Task: estimate the scalar-relativistic LDA result for an isolated pair of neutral Zn and Ge atoms (lowest electronic state found, classical scattering by the repulsive part of the potential, by centre-of-mass energy) (remark: not checked against measurements).
Answer: diffusion cross section at 100 eV 3.62 Å², diffusion cross section at 300 eV 2.32 Å², diffusion cross section at 1000 eV 1.27 Å² and diffusion cross section at 3000 eV 0.644 Å²

Q: What does rev-vdW-DF2 give for CH3C(C)CH3* → CH3C(C)CH2* + H* on Ir(111) (remark: not checked against measurements)?
A: The ΔE_rxn (species adsorbed separately) is -0.01 eV.

Task: estimate the HISS result for the complex formed by F on the N site and a Ga-site vacancy in wurtzite gallium(III) nitride (P6_3mc) (total spin moment of 1 μB in the 0 charge state and 0 μB in the -1 charge state) (remark: such values missed their lab check).
Answer: vertical emission energy for radiative electron capture at charge state 0 1.34 eV, vertical optical transition energy for electron ionization at q = -1 2.80 eV, vertical optical emission energy, defect to valence band, charge -1 before capture 1.26 eV and optical ionization energy (vertical) for hole detrapping from charge 0 2.72 eV

Task: estimate the HSE06 on r2SCAN geometries result for an O atom (bonded to 1 Ga and 2 Zn; 3.81 Å from the defect) at interstitial H (charge -1; as a hydroxyl; nearest metals Zn at 2.2 Å, Zn at 2.3 Å, In at 2.5 Å, Zn at 2.7 Å and Zn at 2.9 Å) in amorphous In-Ga-Zn oxide (In:Ga:Zn = 1:1:4) (remark: such values missed their lab check; a learned potential made the glass; metals trap two of the electrons, and in HSE06 such forms are almost never as stable as charge +1; includes a lasting rearrangement of the glass).
Answer: ¹⁷O C_Q 5.30 MHz

Q: What does BEEF-vdW on rev-vdW-DF2 geometries give for an ordered monolayer of the alcohol C18H38O (R-OH → RO* + H*, R = octadecyl, H* on a surface anion) on bare monoclinic HfO2(-111) (2.29 molecules per nm², 1 per cell) (remark: this kind of calculation missed its lab check; such changes were mostly too negative)?
A: The work function shift relative to the uncoated surface, from the vacuum potential step in the absence of band bending is -0.56 eV.

Task: estimate the r2SCAN-D4/SMD//B3LYP-D4 result for the aqueous oxidation of the Si-H bond of Si(SiH3)3-H (a cluster model of silicon) by H2O2 with NH3 (3 extra explicit H2O, preassociated etchant at 1 mol/L, multistep oxidation) (remark: this method missed its lab check).
Answer: complexation free energy at 25 °C (reactant complex minus separated reactants) 33.5 kJ mol⁻¹, ΔG‡(TS1) vs. separated reactants (Si–O formation, 25 °C) 64.1 kJ mol⁻¹, ΔG(INT) vs. separated reactants (adduct, 25 °C) 54.1 kJ mol⁻¹, G(TS2) − G(separated reactants) at 25 °C (TS2: H–O formation, Si–H and O–O cleavage) 76.9 kJ mol⁻¹ and Gibbs free energy of the product complex relative to the separated reactants at 25 °C -381.2 kJ mol⁻¹

Task: estimate the PBE0-D3(BJ) result for gaseous TeCl(NCO).
Answer: μ 2.35 D, HOMO eigenvalue -6.67 eV, calculated ε_LUMO − ε_HOMO 3.96 eV, zero-point energy (ZPE) 36.9 kJ mol⁻¹, standard-state entropy at 298 K 354 J/(mol K) and harmonic frequency of the strongest IR band 2324 1/cm

Task: estimate the r2SCAN + Boltzmann transport with a constant mean free path result for LuPdGa (Pnma) (r2SCAN structure, axes b < a < c) (remark: this method missed its lab check; may not be converged; the bands' parts of the mean Hall coefficient nearly cancel, so unequal scattering could change even its sign; so anisotropic that a polycrystal's value can lie far from the mean).
Answer: 1/(e·abs(mean R_H)) at 295 K 56.1 ×10²² cm⁻³ and Hall-effect mobility at 295 K per nm of carrier mean free path 0.0807 cm² V⁻¹ s⁻¹

Task: estimate the PBEsol with a finer k-mesh on r2SCAN+rVV10 geometries result for a shorted metal-ferroelectric-metal structure of Pca2_1 Hf0.5Zr0.5O2(001) with Mo(110) as top and bottom electrodes (8 cation planes thick, ordered alloy, bcc Mo strained to fit the film, abrupt single-domain model, polarization counted from cubic fluorite, with Al in place of all the outermost cations and 1/2 O removed for each outermost cation at its top interface, at the top electrode) (remark: the same calculation in r2SCAN+rVV10 missed its lab check; includes any change in the interface's bonding).
Answer: change in electron Schottky barrier height on polarization reversal (P away from minus toward the electrode) 1.60 eV

Q: What does rev-vdW-DF2 give for the surface reaction CH2CHO* + O* ⟶ CHCHO* + OH* on the Mo(321) slab?
A: The breaking C-H bond distance at the TS is 1.50 Å, the H···O distance in the TS geometry (bond making) is 1.19 Å, the imaginary frequency of the transition state (magnitude, rigid slab) is 1317 1/cm, the net QTAIM charge on the adsorbate in the transition state is -1.89 e and the zero-point energy correction to the forward activation energy is -0.11 eV.

Task: estimate the r2SCAN+rVV10 result for a stack of α-In2Se3-type In2S3 (fourfold side down), α-In2Se3-type In2S3 (fourfold side up) and α-In2Se3-type In2S3 (fourfold side up) (bottom to top) in AbBcA BaCcB CbAaC stacking (atomic planes listed from the bottom, A/B/C for anions and a/b/c for cations) (remark: not checked against measurements).
Answer: lattice constant (fixed at the monolayer value) 3.868 Å and magnitude of the electrostatic potential step across a lone α-In2Se3-type In2S3 layer on this lattice 1.64 V

Q: What does HSE06 ΔSCF on r2SCAN geometries give for a Zn atom (neighbours O at 1.93, 1.94 and 2.05 Å; H at 1.66 Å; nearest metal Zn at 2.92 Å; 1.66 Å from the defect) at interstitial H (charge -1; as H on metal; nearest metals Zn at 1.7 Å, In at 2.0 Å, In at 2.6 Å, Zn at 3.0 Å and Ga at 3.1 Å) in amorphous indium gallium zinc oxide with an atomic ratio of In:Ga:Zn = 5:1:6 (remark: not checked against measurements; a learned potential made the glass; usually not the lowest form at this charge; without the cell's charged background, about 0.2 eV higher per unit of positive charge)?
A: The ΔBE(Zn 2p) relative to the Zn mean in the defect-free film is 0.21 eV.

Q: What does HSE06 hybrid DFT give for an O dangling bond (backed by one Si) near the interface of SiO2 on Si(111) (a-SiO2 side of interface 1, d = 4.2 Å) (remark: one site in one model; one charge is only metastable; the defect moves or rebonds away from this site; this method missed its lab check)?
A: The (+1/-1) charge transition level above the Si VBM is 1.29 eV.

Task: estimate the r2SCAN meta-GGA result for an O atom (bonded to 2 In and 1 Zn at 1.93 to 2.10 Å) in amorphous InGaZnO4 (cooled at 3 K/ps) (defect-free, quenched sample 3) (remark: such values missed their lab check; a learned potential made the glass).
Answer: ¹⁷O C_Q 4.28 MHz and asymmetry parameter η of the electric field gradient tensor 0.87

Q: What does B2GP-PLYP-D3(BJ)//ωB97X-D3(BJ) give for the gas-phase dissociative electron attachment e⁻ + SiPhF2 → SiPhF⁻ + F (remark: not checked against measurements)?
A: The thermodynamic energy threshold E_thr at 0 K is 4.31 eV.

Q: What does r2SCAN+rVV10 give for C on In's site in zinc-blende InSb (F-43m) (remark: this charge state isn't settled)?
A: The net atomic charge of C from Bader analysis, defect charge state +1 is -1.05 e.

Q: What does vdW-DF2 give for SiHMe3 adsorbed on bare CoSi2(111), ending in a Si-Co-Si trilayer (coverage 0.91 per nm², intact) (remark: not checked against measurements; at best metastable, as a reacted form is lower in r2SCAN+rVV10)?
A: The adsorption energy (negative if bound) is -0.33 eV.

Task: estimate the BEEF-vdW on rescaled rev-vdW-DF2 geometries result for H_Sc in Al3Sc(111) (Al/Sc-terminated, site depth 2.6 Å) (H sits at the side of the vacancy, whose formation is included) (remark: the same calculation in rev-vdW-DF2 missed its lab check on pure metals; metastable, as the impurity lies lower away from the site).
Answer: substitution energy (H taken from gaseous ½ H2, Sc returned to solid Sc) 2.67 eV and impurity segregation energy, E(this site) − E(same site type 4.9 Å deep) -0.42 eV

Q: What does rev-vdW-DF2//r2SCAN+rVV10 give for the reaction Zn* + BBr3(g) → [1 B in Zn's place, with 1 Br adsorbed]* + ZnBr2(g) at a top Zn atom (originally bonded to 3 O) on bare wurtzite ZnO(10-10) (1.34 nm² cell) (remark: not checked against measurements)?
A: The energy of reaction for the conversion is -3.80 eV.

Q: What does DD-RSH-CAM give for Ni on the Ga site in GaAl7N8 (Cm) (chemically ordered alloy) (remark: this method missed its lab check on levels)?
A: The 0–0 transition energy for electron capture starting from charge state 0 is 3.69 eV, the Franck–Condon shift for electron capture at charge 0 is 0.84 eV, the ⟨ħω⟩ (e⁻ capture, initial q = 0) is 91 meV, the lower-bound Huang-Rhys factor for capture of an electron by the defect with charge 0 is 9.2, the classical ΔE_b for nonradiative electron capture at charge 0 is 2.43 eV and the free-to-bound emission peak (radiative electron capture, initial q = 0) is 2.85 eV.

Task: estimate the harmonic transition-state theory on optB88-vdW//rev-vdW-DF2 result for the elementary step CHNH* → CH* + NH* on NiSi(111) with mixed Ni/Si termination (remark: the same calculation in rev-vdW-DF2 missed its lab check on barriers).
Answer: base-10 logarithm of the forward reaction rate constant in s⁻¹ at 200 °C 3.4, base-10 logarithm of the forward reaction rate constant in s⁻¹ at 300 °C 5.2, base-10 logarithm of the forward reaction rate constant in s⁻¹ at 400 °C 6.4 and log10 of the backward rate constant in site⁻¹ s⁻¹ at 300 °C and unit coverages 0.5

Q: What does PBEsol + transition-state theory with r2SCAN vibrations give for the Ru adatom on hcp Ru(10-12) (ideal cut, lowest-energy termination) (remark: the same calculation in r2SCAN missed its lab check)?
A: The log10 of the in-plane defect diffusivity perpendicular to [010] in cm²/s at 300 °C is -19.8, the log10 of the surface-layer thickness times mass-transport surface diffusivity, δD_s, in cm³/s at 100 °C, transverse to [010] is -42.6, the log10 of the surface-layer thickness times mass-transport surface diffusivity, δD_s, in cm³/s at 300 °C, transverse to [010] is -31.0 and the log10 of the surface-layer thickness times mass-transport surface diffusivity, δD_s, in cm³/s at 400 °C, transverse to [010] is -27.9.

Task: estimate the r2SCAN+rVV10 result for TaCl5/Si(110):H, with each top-layer Si bonded to a single H (coverage 0.80 × 10¹⁴ cm⁻², molecular state).
Answer: length of the shortest adsorbate-to-surface Ta-H bond 2.49 Å and largest adsorption-induced change in Ta-Cl bond length 0.042 Å

Q: What does HISS give for a Si vacancy near the interface of Si4O5N2 on Si(001) (0.6 Å into the Si from interface 2, at a site bonded to 2 O + 2 Si) (remark: one site in one model; shallow levels aren't counted; a nearby site is lower; a lower state of another sort isn't counted; the defect moves or rebonds away from this site; includes a wider rearrangement of the stack; probably a metastable form)?
A: The stable defect charge at the n-type limit of the Si gap (E_F = E_CBM) is -2 e.

Task: estimate the harmonic transition-state theory on optB88-vdW//rev-vdW-DF2 result for the elementary step Ti(NH2)Br* → Ti(NH2)* + Br* at the N/Ti-terminated (100) surface of TiN (remark: the same calculation in rev-vdW-DF2 missed its lab check on barriers).
Answer: base-10 logarithm of the forward reaction rate constant in s⁻¹ at 200 °C -2.6, base-10 logarithm of the forward reaction rate constant in s⁻¹ at 300 °C 0.3, base-10 logarithm of the forward reaction rate constant in s⁻¹ at 400 °C 2.1 and log10 of the backward rate constant in site⁻¹ s⁻¹ at 300 °C and unit coverages 13.0

Task: estimate the r2SCAN+rVV10//rev-vdW-DF2 result for the reaction Ni(tmeda)Cl2* → Ni(CH3N(CH3)CH2CHN(CH3)CH3)Cl2* + H* on Al/Ni-terminated NiAl(110) precovered with 12.2 Al per nm² (1.64 nm² cell, tmeda: tetramethylethylenediamine) (remark: the same calculation in rev-vdW-DF2 missed its lab check on clean surfaces' barriers; an adsorbed state may be short-lived; it may split as it lands; the surface itself rearranges; only an estimate, as no saddle converged; may be bound too weakly, as this method favours another spin).
Answer: energy barrier for the surface reaction from the adsorbed initial state 1.36 eV

Task: estimate the r2SCAN+rVV10 result for the reaction HfCl4 → HfCl3* + Cl* at a full inhibitor layer of (dimethylamino)trimethylsilane (bound by SiMe3(NMe2) → SiC5H14N* + ½ H2; 2.0 per nm²), less one molecule per cell, on clean cobalt (0001) surface (cell footprint 1.47 nm²) (remark: not checked against measurements; from a constrained structure, not a true saddle).
Answer: transition-state energy relative to the separated reactants -2.41 eV, energy barrier with respect to the adsorbed state 0.12 eV and transition-state destabilization by the inhibitor (positive if raised), inhibited minus uninhibited surface at their respective best sites -0.34 eV

Q: What does rev-vdW-DF2//r2SCAN+rVV10 give for N2/freestanding 1L-MoS2 with V_S in the top S plane at a concentration of 1 per 16 sites of that plane (coverage 0.72 × 10¹⁴ cm⁻², molecular state) (remark: not checked against measurements)?
A: The adsorption energy (negative if bound) is -0.13 eV.

Q: What does r2SCAN meta-GGA give for an O atom (bonded to 1 In, 1 Ga and 2 Zn; 3.32 Å from the defect) at an O vacancy (charge +2; the missing O was bonded to 1 In, 1 Ga and 1 Zn; nearest metals Zn at 2.0 Å, Ga at 2.5 Å, In at 2.5 Å, Zn at 3.2 Å and Ga at 3.6 Å) in amorphous indium gallium zinc oxide with an atomic ratio of In:Ga:Zn = 4:2:3 (remark: not checked against measurements; a learned potential made the glass; without the cell's charged background, about 0.2 eV higher per unit of positive charge; with the core hole its sign may differ)?
A: The initial-state O 1s binding energy relative to the average for oxygen in the defect-free film is 0.63 eV and the initial-state ΔBE(O 1s) vs. the same atom without the defect is 0.17 eV.

Task: estimate the r2SCAN+rVV10 result for the reaction O-H* + MoO2Cl2 → O-MoO2Cl* + HCl at a full inhibitor layer of butylphosphonic acid (bound by BuPO3H2 + OH* → PC4H10O3* + H2O; 3.4 per nm²) on amorphous SiO2 with 4.1 OH per nm² (1.45 nm² cell) (remark: not checked against measurements; one patch of a glass that a learned potential made; the slab has a lower form).
Answer: final-state energy with products adsorbed, relative to reactants at infinite separation 0.80 eV

Q: What does scalar-relativistic r2SCAN give for a free pair of neutral calcium and osmium atoms (lowest electronic state found, unrestricted calculation)?
A: The S² expectation value at an internuclear distance of 1.3 Å is 0.00, the S² expectation value at an internuclear distance of 1.4 Å is 0.00, the S² expectation value at an internuclear distance of 1.5 Å is 0.00, the S² expectation value at an internuclear distance of 1.6 Å is 0.00, the S² expectation value at an internuclear distance of 1.8 Å is 2.03 and the S² expectation value at an internuclear distance of 2 Å is 2.05.

Q: What does transition-state theory on rev-vdW-DF2//r2SCAN+rVV10 give for the reaction SiMe(NMe2)3 → SiMe(NMe2)2* + NMe2* (SiMe(NMe2)3 = tris(dimethylamino)(methyl)silane) on clean tungsten (110) surface (10 Pa gas pressure, 1.13 nm² cell) (remark: this method missed its lab check on sticking probabilities)?
A: The base-10 logarithm of the unimolecular rate constant from the adsorbed state in s⁻¹ at 250 °C is 12.6, the base-10 logarithm of the reverse rate coefficient in s⁻¹ at 250 °C is -5.2 and the log10 of the fraction of impinging molecules that react at 250 °C is 0.0.